Calculated properties

OH⁻ attack on a GaF2(H2O)-OGa(OH)2(H2O) cluster representing Ga2O3 with Ga–O bond rupture in aqueous medium, reactants plus 3 explicit H2O, etchant conc. 1 M, hydrolysis route by PBE0-D3(BJ)/SMD//B3LYP-D4 (remark: this method missed its lab check; the metal has fewer neighbors than in many solids, so may react far more easily than its film; the metal may hold too few waters; ωB97M-V's barriers on metals are below measured ones; forms with a further bridge, which can be much lower, were left out) => Gibbs energy barrier at 25 °C (largest rise from the reactants or any minimum reached first) 25.6 kJ/mol, log10 of the Eyring rate per bond in s⁻¹ (25 °C, 1 mol/L of etchant) 8.3
aqueous cleavage of the Si-N bond of Si(NH2)2(OH)-NHSiH3 (a cluster model of silicon nitride) by acetic acid, extra explicit waters: 3, etchant: 1 M, mechanism: associative by LC-ωPBE-D3(BJ)/SMD//B3LYP-D4 (remark: this method missed its lab check; probably overstates the barrier, as another protonated group would leave first; ωB97M-V's Si-N barriers are far below those from measured etch rates) => Gibbs energy barrier at 25 °C (largest rise from the reactants or any minimum reached first) 55.5 kJ/mol, log10 of the Eyring rate per bond in s⁻¹ (25 °C, 1 mol/L of etchant) 3.1
aqueous cleavage of the Si-O bond of Si(OH)3-OH by HF2⁻ with NH4⁺, associative mechanism, 3 additional explicit waters, preformed etchant complex at 1 mol/L by ωB97M-V/C-PCM//B3LYP-D4 (remark: this method missed its lab check) => Gibbs energy barrier at 25 °C (largest rise from the reactants or any minimum reached first) 48.8 kJ/mol, log10 of the Eyring rate per bond in s⁻¹ (25 °C, 1 mol/L of preassociated etchant) 4.2
aqueous Si–N cleavage of the Si(NH2)3-NHSi(NH2)3 cluster model of SiN_x with water as the reactant and H3PO4 as the promoter, 1 M etchant, 3 more waters treated explicitly, associative channel, distinct from the lowest-lying path found by ωB97M-V/C-PCM//B3LYP-D4 (remark: this method missed its lab check; ωB97M-V's Si-N barriers are far below those from measured etch rates) => Gibbs energy barrier at 25 °C (largest rise from the reactants or any minimum reached first) 38.0 kJ/mol
Si–O scission by 2 HF(aq) in the Si(OSiH3)F2-OSiH3 cluster representing SiO2, 1 M pre-complexed etchant, +3 explicit H2O, associative route, alternative to the lowest route found by ωB97M-V/C-PCM//B3LYP-D4 (remark: this method missed its lab check) => Gibbs energy barrier at 25 °C (largest rise from the reactants or any minimum reached first) 61.0 kJ/mol
H2O2-mediated oxidation of the silicon model compound Si(SiH3)F2–H at the Si–H bond in aqueous solution, 3 extra explicit H2O, [etchant] = 1 M, multistep oxidation pathway by DLPNO-CCSD(T)/CBS//B3LYP-D4 plus ωB97M-V/SMD solvation (remark: this method missed its lab check) => Gibbs energy barrier at 25 °C (largest rise from the reactants or any minimum reached first) 94.4 kJ/mol, log10 of the Eyring rate per bond in s⁻¹ (25 °C, 1 mol/L of etchant) -3.7
GeH(SiH3)F-H + OH⁻ (aqueous Ge-H cleavage, SiGe cluster model), 1 M etchant, 3 more waters treated explicitly, associative channel, distinct from the lowest-lying path found by ωB97M-V/SMD//B3LYP-D4 (remark: this method missed its lab check; rough, as a constrained structure stands in for a saddle; ωB97M-V's barriers for Ge and SiGe are far above those from measured etch rates) => Gibbs energy barrier at 25 °C (largest rise from the reactants or any minimum reached first) 106.1 kJ/mol
aqueous cleavage of the As-O bond of As(OH)2-OAs(OH)2 (a cluster model of the native oxide of a III-V compound of As) by HF, 1 M etchant, 3 more waters treated explicitly, associative channel, distinct from the lowest-lying path found by ωB97M-V/SMD//B3LYP-D4 (remark: this method missed its lab check) => Gibbs energy barrier at 25 °C (largest rise from the reactants or any minimum reached first) 77.8 kJ/mol